Calculated properties

| formula | space group | system | theory | remark | result |
|---|---|---|---|---|---|
| formation of Zn(CH₂)(CH₃) and OH from Zn(CH₃)₂ and a free O atom via gas-phase abstraction | - | - | ωB97M-V//ωB97X-D3(BJ) | - | ΔH of reaction at 298 K -10.5 kJ mol⁻¹; free enthalpy of reaction ΔrG at 100 °C and 1 bar -21.8 kJ mol⁻¹; free enthalpy of reaction ΔrG at 200 °C and 1 bar -25.1 kJ mol⁻¹; free enthalpy of reaction ΔrG at 300 °C and 1 bar -28.5 kJ mol⁻¹; free enthalpy of reaction ΔrG at 400 °C and 1 bar -31.9 kJ mol⁻¹ |
| reaction Ni(EtCp)* → Ni(cyclo[C(CHCH3)CHCHCHCH])* + H* on Ni/Si-terminated NiSi(010) (axes b < a < c) | - | - | harmonic transition-state theory on RPBE//rev-vdW-DF2 | a bond is so stretched that an adsorbate may be little more than its pieces; the barrier may be too low, as DFT didn't follow the whole path | log10 of the reverse rate constant in s⁻¹ at 300 °C, per site at unit coverages 5.3 |
| gas-phase ligand exchange Ir(cod)Cp + AlCl3 → Ir(cod)Cl + AlCpCl2 | - | cod: 1,5-cyclooctadiene | r2SCAN-D4 on a saddle from the learned potential OrbMol-v2 | not checked against measurements; DFT didn't confirm this saddle | zero-point-exclusive TS energy relative to the reactants at infinite separation (S = 0 path, elementary step 1 of 2) -6.9 kJ mol⁻¹ |
| Pt on Si's site near the interface of pseudomorphic Si0.75Ge0.25 on Si(001) | - | distance from interface 1 into Si₀.₇₅Ge₀.₂₅ = 2.1 Å, 4 bonds to Si | HSE | one site in one model | net spin magnetic moment in charge state -2 0.00 μ_B; Pt–Si bond length, the shortest bond of the Pt atom, in charge state -2 2.304 Å; net atomic charge on the Pt atom from IAO population analysis, charge state -2 0.24 e |
| acid-assisted hydrolytic rupture of the Si–Cl bond in Si(SiH₃)₃–Cl (a cluster mimicking halogen-etched silicon) by the H₃O⁺ ion in aqueous media | - | plus 2 explicit H2O, etchant conc. 1 M, proceeding associatively | ωB97M-V/SMD//B3LYP-D4 | this method missed its lab check; rough, as its top isn't a saddle; probably too high, as the hydronium must stay beside the bond | Gibbs energy of activation at 25 °C taken as the largest increase from the reactants or any preceding minimum 83.1 kJ mol⁻¹; common logarithm of the transition-state theory (TST) rate per bond per second in 1 molar etchant at 25 °C -1.8; log_10 of the second-order transition-state theory rate constant per bond in M⁻¹ s⁻¹ (25 °C, dilute limit) -1.8 |
| hexagonal BN | - | C_{N}–V_{N} complex, at the measured lattice, charge +1, spin 1/2, about Cs symmetry, nucleus: N with 3 B at 1.41 to 1.47 Å, 2.48 Å from the atom with the most spin | HSE | - | Np↑ − Np↓ in the atom's PAW sphere 0.032 electrons |
| bare h-La₂O₃(0001) | - | C atom (bonded to 3 H and O) of intact adsorbed MeOH, adsorbed at an areal density of 0.83/nm² | PBEsol ΔSCF on r2SCAN+rVV10 geometries | not checked against measurements; at best metastable, as a reacted form is lower; a little less sure, as it converged slowly | C 1s ΔBE vs. C bonded to 3 H and O in MeOH gas -1.44 eV |
| gas-phase ion-pair formation e⁻ + BMe2(NiPr2) → BMe2⁻ + NiPr2⁺ (rearranged) + e⁻ | - | - | B2GP-PLYP-D3(BJ)//ωB97X-D3(BJ) | not checked against measurements | minimum energy thermochemically required for the reaction at 0 K 9.69 eV |
| reactant complex of the gas-phase abstraction Ti(N(CH3)2)2Cl2 + Cl → Ti(CH3NCH2)(N(CH3)2)Cl2 + HCl | - | spin-1/2 state | ωB97X-D3(BJ) | - | r_C–H (bond cleaved in the reaction) 1.10 Å; C-H Mayer bond order (bond broken by the reaction) 0.94; d(Cl–H) for the bond formed by the reaction 2.94 Å; MBO(Cl–H) for the bond formed during the reaction 0.00 |
| a-GaZnO (Ga:Zn = 1:2) | - | O atom (bonded to 1 Ga and 3 Zn; 3.99 Å from the defect) (the higher in coupling of 2 such) at an O vacancy (charge +2; the missing O was bonded to 2 Ga and 1 Zn; nearest metals Zn at 2.8 Å, Ga at 2.9 Å, Ga at 3.0 Å, Zn at 3.0 Å and Ga at 3.3 Å) | HSE06 on r2SCAN geometries | such values missed their lab check; a learned potential made the glass; includes a lasting rearrangement of the glass | ¹⁷O quadrupole coupling constant (C_Q) 3.06 MHz |
| bare Al(111) | - | ordered monolayer of the thiol C11H24OS (R-SH → RS* + ½ H2, R = 11-hydroxyundecyl) | rev-vdW-DF2 | not checked against measurements; a thicker slab binds a little more weakly; a small difference, which magnifies errors | grafting energy per additional molecule between grafting densities of 3.63 and 4.15 nm⁻² (negative = favourable) -2.0 eV; grafting energy per additional molecule between grafting densities of 4.15 and 4.84 nm⁻² (negative = favourable) -1.7 eV |
| β-Si₃N₄ | - | C_{Si} center, net spin moment: 1 μB for charge -1, 0 μB for charge -2 | HISS | one charge is never the lowest (negative U); such barriers missed their lab check, and real ones can be far lower | classical electron capture barrier at charge -1 from the configuration coordinate diagram 0.00 eV; electron capture barrier from Marcus theory (initial charge state -1) 0.00 eV; ΔEb for h⁺ capture (Marcus), initial charge state -2 1.05 eV |
| reaction C2H2* → 2 CH* on Ru/Si-terminated CsCl-type RuSi(110) precovered with 14.4 Si per nm² | - | supercell area of 0.97 nm² | rev-vdW-DF2 | not checked against measurements; the surface itself rearranges; an adsorbed state may be short-lived | reaction energy E_rxn, non-interacting separate adsorbates -1.06 eV |
| wurtzite GaN | - | Fe_{Ga}–Mg_{Ga} complex, charge 0, spin 2, about Cs symmetry, nucleus: Ga with 4 N at 1.94 to 1.99 Å, 3.18 Å from the atom with the most spin, mean of 2 alike | DD-PBE0 on HSE06 geometries | - | ⁶⁹Ga nuclear quadrupole coupling eQV_zz/h 14.3 MHz; N↑ − N↓ in the atom's Voronoi cell 0.006 electrons |
| 4H-SiC | P63mc | Ga on Si's site next to a vacancy of Si, on the hexagonal site of Si and the hexagonal site of Si, net spin 1 μB at charge 0 and 2 μB at charge -1, in a metastable form at charge -1 | r²SCAN | the same atoms are lower as another defect; may be a broken-symmetry spin state; the spin is unsure; the pair isn't bound at some charges; this method missed its lab check | (0/-) acceptor level above the valence band 0.45 eV; (0/-) acceptor level below the conduction band 2.16 eV |
| a-InGaO (In:Ga = 1:5) | - | O atom (bonded to 1 In and 2 Ga at 1.86 to 2.11 Å), defect-free, melt-quenched sample 6 | LAK on r2SCAN geometries | such values missed their lab check; a learned potential made the glass | ¹⁷O quadrupole coupling constant (C_Q) 5.25 MHz |
| α-cristobalite SiO₂(101) surface with 4.9 single silanol groups per nm² | - | band of the rock of CH3 bonded to N (mixed with the antisymmetric deformation of CH3 bonded to N; the highest in wavenumber of 3 such; 3 modes per cell) at the reacting site after the step Mg-O-H* + Hf(NMe2)4 → Mg-O-Hf(NMe2)3* + HNMe2 (earlier: MgCp2 binds at O-H and loses Cp as CpH, then H2O replaces the grafted group's Cp with OH, releasing CpH), 1.6 nm² surface cell | GGA-PBEsol | not checked against measurements; the product may have lower forms; rough, from few k-points | IR band intensity per simulation cell (sum over both field directions parallel to the surface) 92 km/mol |
| MoSi₂ | I4/mmm | chlorine hopping between interstitial positions, Cl kick-out mechanism on the Si sublattice, rate-limiting saddle for three-dimensional diffusion, 4 Si and 2 Mo around Cl, host Si relaxed off-site | r²SCAN | - | Cl Bader charge -1.15 e; Bader atomic volume of chlorine 14.8 Å^3 |
| cubic CdTe | - | Mo_{Cd} center, net spin moment: 2 μB for charge +2, 3 μB for charge +1 | HSE06 + one-dimensional multiphonon theory | from an extrapolated curve; such values missed their lab check badly, and real capture can be far faster | direct multiphonon-emission cross section for valence-band hole capture at 300 K, q = +1 6.9e-16 cm²; direct multiphonon-emission cross section for valence-band hole capture at 150 K, q = +1 3.5e-16 cm²; direct multiphonon-emission cross section for valence-band hole capture at 450 K, q = +1 8.5e-16 cm²; hole capture coefficient Cp at 300 K by direct multiphonon capture, initial charge state +1 9.1e-09 cm³/s; Ea of the hole-capture cross-section σp(T) around 300 K (initial charge state q = +1) 0.02 eV |
| hydroxylated monoclinic ZrO₂ (1̄11) facet with 4.5 μ-OH groups per nm² | - | surface O atom (bonded to H and Zr; accepting an H bond from N, accepting an H bond from O; 0.4 Å above the adsorbate-free surface's top heavy atom) beside intact adsorbed NH3, adsorbed at an areal density of 0.75/nm² | r2SCAN on r2SCAN+rVV10 geometries | a bond of the surface opens | ground-state q_Bader(O) -1.29 e; Bader charge of O with the core hole (hole charge included) -0.84 e |
| aqueous conversion of [WO(C6H6O7)(OH)(H2O)] (distorted octahedral, doublet, ligand bound by 1 alcohol OH and 2 carboxyl O, protonated at carboxyl O and coordinated alcohol O) to [W(C6H6O7)(OH)3(H2O)] (octahedral, doublet, ligand bound by 1 alcohol O and 1 carboxyl O, protonated at carboxyl O ×2) | - | balanced by liquid water; ligand, in any protonation state: citrate | PBE0-D3(BJ)/SMD//B3LYP-D4 with no outer waters | not checked against measurements | standard Gibbs free energy change at 25 °C 8.9 kJ mol⁻¹ |
| reaction CoCp(CO)2* → Co(cyclo[CCHCHCHCH])(CO)2* + H* on Si-terminated CoSi2(111) precovered with 5.4 CH3 per nm² | - | supercell area of 1.49 nm² | harmonic transition-state theory on rev-vdW-DF2 | this method missed its lab check on clean surfaces' barriers; the surface itself rearranges; may be too fast, as any rise to the separated fragments isn't counted | log10 of the forward rate constant in s⁻¹ at 200 °C 6.4; log10 of the forward rate constant in s⁻¹ at 300 °C 7.9; log10 of the forward rate constant in s⁻¹ at 400 °C 9.0; log10 of the reactive sticking coefficient at 300 °C, neglecting site blocking by the layer -1.5 |
| WN | Pm3̄m | C at a vacancy trap on the W sublattice, C coordinated by 5 W | r²SCAN | - | C Bader charge -1.37 e; Bader atomic volume of carbon 10.1 Å^3 |
| SiO2 on Si0.5Ge0.5(001) strained to Si | - | Si dangling bond (backed by two Si and one Ge, a centre of the Pb family) near the interface, 0.9 Å into the Si0.5Ge0.5 from interface 1, total charge 0, reaction: Si-H + H′2 → Si-H′ + HH′ | HSE | one path at one site in one model; this method missed its lab check | forward activation energy 2.50 eV |
| HfO₂ | Pca2₁ | C_{O}–N_{O} complex, charge -1, at a 4-fold site of O, C1 symmetry, atom: the defect's C, with 1 N, 4 Hf and 1 O as neighbours | r²SCAN | - | largest eigenvalue of the on-site force-constant matrix (all other atoms held fixed) 23.2 eV/Å²; middle eigenvalue of the on-site force-constant matrix with all other atoms held fixed 19.3 eV/Å²; minimum principal value of the onsite force-constant tensor Φii (all other atoms clamped) 11.7 eV/Å² |
| reaction RuCl₂(CO)₃(g) + SiH₃N(CH₃)₂(g) → Ru(N(CH₃)₂)Cl(CO)₃(g) + SiH₃Cl(g) (ligand exchange) | - | - | collision-limit rate theory on PW6B95-D3(BJ)//ωB97X-D3(BJ) | not checked against measurements; no saddle was found, and the real rate may be far lower; the pair may be trapped as a complex | log10 of an upper bound on the high-pressure-limit rate coefficient in cm³ molecule⁻¹ s⁻¹ at 100 °C -10.6; log10 of an upper bound on the high-pressure-limit rate coefficient in cm³ molecule⁻¹ s⁻¹ at 200 °C -10.6; log10 of an upper bound on the high-pressure-limit rate coefficient in cm³ molecule⁻¹ s⁻¹ at 300 °C -10.6; log10 of an upper bound on the high-pressure-limit rate coefficient in cm³ molecule⁻¹ s⁻¹ at 400 °C -10.6 |
| O-site F dopant in a-InGaZnO₄ (270 K/ps quench) | - | EF = E_CBM, μ referenced to ½F₂ and ½O₂ | HSE06 (relaxed in HSE06) | a learned potential made the glass; not checked against measurements; some of its traps are shallow in r2SCAN, and may ionise in a larger cell | σ of the defect formation energy E^f over all sampled sites for q = -1 0.49 eV |
| Cl adatom on freestanding monolayer 2H-MoS₂ under 4% biaxial tensile strain | - | - | HSE | a charge is only barely stable | favored charge state with the Fermi energy at the gap centre 0.00 e; upper end of the range of stable charges 1 e; lowest accessible stable charge state q -1 e |
| θ-phase TaN(0001) with one monolayer of NH occupying the lattice sites of the next N layer | - | reaction N-H* + MoO2Cl2 → N-MoO2Cl* + HCl (first ligand exchange), 0.89 nm² supercell | r2SCAN+rVV10 | this method missed its lab check on barriers; a higher saddle may lie on the way; a lower path may exist; a structure isn't fully relaxed; its electronic state is in doubt | Ea (relative to the adsorbed state) 1.02 eV; barrier for the back reaction of the adsorbed products 1.66 eV |
| rutile TiO2 | P42/mnm | Ru on Ti's site, net spin 2 μB at charge 0 and 1 μB at charge -1 | DD-r2SCAN | depends on the cell's size; the host also self-traps holes; such barriers missed their lab check, and real ones can be far lower | classical hole-capture energy barrier from the crossing of the configuration-coordinate curves, initial charge -1 0.86 eV; ΔEb for h⁺ capture (Marcus), initial charge state -1 0.88 eV |
| hydroxylated α-Al₂O₃ (0001) with a bridging OH density of 15.3 nm⁻² | - | reaction O-H* + Cu(hfac)(vtms) → O-Cu(vtms)* + Hhfac (first ligand exchange; vtms = vinyltrimethylsilane), cell area 1.37 nm² | rev-vdW-DF2//r2SCAN+rVV10 | not checked against measurements | reactant adsorption energy (negative if bound) -1.30 eV; ΔE from infinitely separated reactants to infinitely separated products 0.71 eV; energy of the separated products relative to the separated reactants for the best site identified 0.43 eV; pre-desorption reaction energy E_rxn (vs. separated reactants) 0.03 eV; energy cost of releasing the product molecule from the surface into the gas phase 0.67 eV |
| diamond cubic Si | - | N_{Si}–Zn_{Si} complex, net spin moment: 1 μB for charge 0, 0 μB for charge -1 | DD-r2SCAN | such values missed their lab check | vertical photoluminescence energy for electron capture at charge 0 0.74 eV; vertical absorption energy for exciting a valence band electron to the defect at charge 0 0.40 eV |